First-principles data

With r2SCAN+rVV10, we obtain for MgPtF6 [C2/m] an elastic stiffness constant C44 of 12.1 GPa, an elastic stiffness constant C55 of 88.5 GPa, an elastic stiffness constant C66 of 11.7 GPa, an elastic stiffness constant C15 of -36.6 GPa, an elastic stiffness constant C25 of 7.2 GPa and an elastic stiffness constant C35 of -8.5 GPa.

With r²SCAN, we obtain for Ag2 Sc3 Zn9 [No. 71] an interband part of Im ε(ω) at a photon energy of 0.5 eV of 71, an interband part of Im ε(ω) at a photon energy of 0.75 eV of 51, an interband part of Im ε(ω) at a photon energy of 1 eV of 40, an interband part of Im ε(ω) at a photon energy of 1.25 eV of 36, an interband part of Im ε(ω) at a photon energy of 1.5 eV of 29 and an interband part of Im ε(ω) at a photon energy of 2 eV of 17.

With r²SCAN, we obtain for Pd1 Rh4 [No. 71] an avg. Bader charge (Rh) of 0.02 e and an avg. Bader charge (Pd) of -0.07 e.

Calculations on Ag4 Al5 Cu1 Sr2 [No. 38] with r²SCAN yield a free-carrier plasma energy without interband screening of 3.10 eV, a lowest principal unscreened plasma frequency of 3.01 eV, an energy of the lowest-lying plasmon of 11.19 eV, a plasmonic quality factor −ε1/ε2 at 633 nm of 0.15, a percentage of solar radiation absorbed by an opaque slab of 40 % and a luminous transmittance T_lum for a 10 nm thin film of 20 %.

With r²SCAN, we obtain for Ag1 Cu1 In2 S8 Sn2 [No. 44] an elastic stiffness constant C44 of 37.5 GPa, an elastic stiffness constant C55 of 42.7 GPa and an elastic stiffness constant C66 of 16.7 GPa.

Calculations on SrPb3I8 [R-3m] with r2SCAN+rVV10 yield a shortest Pb–I bond length of 3.24 Å and a shortest Sr–I bond length of 3.27 Å.

With r²SCAN, we obtain for B4 Rh4 Sr1 [No. 86] a reflectivity (450 nm) of 48 %, a reflectivity (550 nm) of 49 %, a reflectivity (633 nm) of 49 % and a reflectivity (650 nm) of 49 %.

Calculations on Y2WCrC3 [Cm] with r²SCAN yield a (ρλ)_max (worst transport axis) of 50.1 ×10⁻¹⁶ Ω m² and a current spin polarisation P of -15 %.

Calculations on Al3 Ca2 Ir2 [No. 12] with r²SCAN yield a real part of the dielectric function at 633 nm of -4.1 and an imaginary part of the dielectric constant at a wavelength of 633 nm of 10.

Calculations on K3 Ni2 O6 Sb1 [No. 12] with HSE06 yield a theoretical band gap of 4.23 eV.

With r²SCAN, we obtain for Al5 Zr1 [No. 65] a density of states at the Fermi level of 0.55 per eV per atom.

Calculations on RuSi (ruthenium monosilicide) [No. 14] with r²SCAN yield a density of states at the Fermi level of 0.47 per eV per atom.